DFT results

compound	symmetry	method	mean atomic volume [Å³/atom]
CaTaNbRu3	I4/mmm	r²SCAN+SOC	17.2